Computed values

clean (110) surface of molybdenum in comparison with amorphous TiO2 bearing 4.1 OH per square nanometer, initial uptake of MoCl5 after the inhibitor pyridine (100 Pa; a full layer wherever it stays), p_precursor = 10 Pa / transition-state theory on r2SCAN+rVV10 (no better than guessing on published processes) (remark: this method missed its lab check on sticking probabilities; first steps on ideal surfaces, not a film's selectivity; one patch of a glass that a learned potential made; the limits are for a further step that takes 1 s or no time; this approach missed its lab check on selectivity; uptake on Mo(110) may be too high) / lower limit of log_10[R_uptake(Mo(110))/R_uptake(TiO2)] at 550 °C: -4.3 / upper bound on log10 of the uptake-rate ratio, Mo(110) to TiO2, at 550 °C: 0.4